{"compound": "Ti2CN", "space_group": "R-3m", "system": "(11-20) surface, 4.5 Å film", "method": "r2SCAN+D3(BJ)-ATM", "surface energy γ [J/m2]": 3.9}
{"compound": "GeSb₂SeTe₃", "system": "iodine-on-tellurium substitution (next to 3 Ge) in a sheet, 1 in every 12 substituted", "method": "GGA-PBEsol", "remark": "doubtful", "E_vac − EF [eV]": 4.0}